Calculated properties

We ran HSE06 hybrid DFT on In8AlGaP6Sb4 (#5) and found that its energy of mixing ΔE_mix (reference states: In4AlP3Sb2 and In4GaP3Sb2, both in space group Imm2) is 0.241 meV/atom.